## Ni3Si2 [Pnma], interstitial C
PBEsol results
single-atom carbon binding energy in the host: -2.57 eV
volume change on inserting one C atom: 4.5 Å^3
C-induced change in net cell magnetic moment (one atom added): 0.00 μB

## ZrNi₄As₂ [#136], Cᵢ center
LDA results
single-atom carbon binding energy in the host: -2.38 eV
volume change on inserting one C atom: 9.1 Å^3
C-induced change in net cell magnetic moment (one atom added): 0.00 μB